Calculated properties

r2SCAN gives a neutral B interstitial defect in tetragonal AgMo7 (No. 123) (supercell size: 32 atoms) a density of states within about 0.4 eV of the Fermi level of 0.748 states/eV per atom.
MS-PBEl predicts that tetragonal Al10CuIrW4 (No. 123) has a density of states within about 0.4 eV of the Fermi level of 0.372 states/eV per atom.
HISS gives monoclinic Ag7Au3In2 (No. 10) a density of states within about 0.4 eV of the Fermi level of 0.253 states/eV per atom.
r2SCAN predicts that HfNbTaTiC4 (P-1) has a density of states within about 0.4 eV of the Fermi level of 0.277 states/eV per atom and an energy of mixing from HfNbTi2C4 and HfNbTa2C4 in the C2/m structure of -17.18 meV/atom.
LAK predicts that a neutral Nb antisite on the Mo site in trigonal CMoN4Nb4 (No. 156) (supercell size: 40 atoms) has a density of states within about 0.4 eV of the Fermi level of 0.180 states/eV per atom.
r2SCAN predicts that rhombohedral Cu3IrMg2 (No. 166) has a density of states within about 0.4 eV of the Fermi level of 0.416 states/eV per atom.
LDA gives rhombohedral CSnY3 (No. 166) a density of states within about 0.4 eV of the Fermi level of 0.422 states/eV per atom.
HSE06 gives a neutral C interstitial defect in cubic MoRh7 (No. 225) (supercell size: 32 atoms) a density of states within about 0.4 eV of the Fermi level of 0.795 states/eV per atom.
MS-PBEl predicts that Ge replacing Sn (site 2 of 3) in tetragonal AgLa2Pt3Sn4 (No. 115) (1 out of 16) has a density of states within about 0.4 eV of the Fermi level of 0.443 states/eV per atom.
PBEsol predicts that Zr2Nb3Fe (R-3m) has a density of states within about 0.4 eV of the Fermi level of 0.930 states/eV per atom, a shear modulus (Hill average) of 51.48 GPa, a Young's modulus (Hill average) of 139.6 GPa, an elastic constant C11 of 232.1 GPa, an elastic constant C12 of 116.7 GPa and an elastic constant C13 of 134.3 GPa.
r2SCAN+SOC predicts that a neutral Sc interstitial in orthorhombic AsPd2Sc5 (No. 69) (supercell size: 32 atoms) has a density of states within about 0.4 eV of the Fermi level of 0.858 states/eV per atom.
optB86b-vdW predicts that monoclinic HgIn4SeTe2 (No. 10) has a density of states within about 0.4 eV of the Fermi level of 0.389 states/eV per atom.
HSE06 gives a neutral missing Ta atom (site 1 of 2) in orthorhombic ordered Ta0.6Nb0.4C (No. 71) (supercell size: 50 atoms) a density of states within about 0.4 eV of the Fermi level of 0.244 states/eV per atom.
HSE03 gives L12 Fe3Al (Pm-3m) a density of states within about 0.4 eV of the Fermi level of 0.512 states/eV per atom, a spin polarisation near the Fermi level of -45.71 % and a largest spin moment on one atom of 2.997 μB. Measurements on Fe3Al (D03, Fm-3m) find an ordered moment of 1.46 μB (for Fe, 298 K, A site, neutron diffraction).
HSE06 gives tetragonal BaGe2In4 (No. 136) a density of states within about 0.4 eV of the Fermi level of 0.421 states/eV per atom.
OFR2 predicts that a neutral missing Ga atom (site 4 of 6) in monoclinic AsGa6N3P2 (No. 6) (supercell size: 24 atoms) has a density of states within about 0.4 eV of the Fermi level of 0.164 states/eV per atom.
HSE06 predicts that Mg replacing Mo in tetragonal MoNTa (No. 129) (1 out of 8) has a density of states within about 0.4 eV of the Fermi level of 0.246 states/eV per atom.
WC predicts that tetragonal AlCo8Ir2Ti (No. 115) has a density of states within about 0.4 eV of the Fermi level of 1.260 states/eV per atom, a spin polarisation near the Fermi level of -56.71 % and a largest spin moment on one atom of 1.572 μB.
HSE06 predicts that tetragonal AsAuBiPdSr (No. 129) has a density of states within about 0.4 eV of the Fermi level of 0.358 states/eV per atom.
HSE06 predicts that Rh replacing Ru in rutile O2Ru (1 out of 8) has a density of states within about 0.4 eV of the Fermi level of 0.233 states/eV per atom.
PBEsol predicts that tetragonal AuBa2Ga3Ge4 (No. 115) has a density of states within about 0.4 eV of the Fermi level of 0.337 states/eV per atom.
LDA predicts that monoclinic As3P5Te6 (No. 6) has a density of states within about 0.4 eV of the Fermi level of 0.228 states/eV per atom.
HISS predicts that Pt3Se4 (R-3m) has a density of states within about 0.4 eV of the Fermi level of 0.250 states/eV per atom.
HSEsol predicts that a neutral N interstitial defect in orthorhombic PdRh2Y5 (No. 69) (supercell size: 32 atoms) has a density of states within about 0.4 eV of the Fermi level of 0.609 states/eV per atom.